Computed values

Formula	Space group	Functional	Energy relative to the fluorite structure [meV/atom]
Ni2In-type calcium difluoride	#194	RPA@r2SCAN	207.0